DFT results

Compound & Case & Theory & Remark & in-plane infrared intensity Ix + Iy per cell [km/mol] \\
\hline
β-Si3N4(0001) covered with NH2 (6.0 nm⁻²) and NH (6.0 nm⁻²) & band of the scissor of NH2 bonded to Hf and Si (3 modes per cell) at the reacting site after the step N-H* + HfCl4 → N-HfCl3* + HCl, cell covering 1.5 square nanometres & PBEsol & not checked against measurements; the product may have lower forms; rough, from few k-points & 23 \\